Calculated properties

Calculations on adsorbed N2H4 on Mo(321) with preadsorbed Cl at 7.2 atoms/nm² (1.11 nm² cell) with rev-vdW-DF2 yield a net Bader charge of the adsorbate of 0.12 e, a ΔΦ_ads of -0.37 eV and a highest harmonic wavenumber of the adsorbate of 3340 cm-1.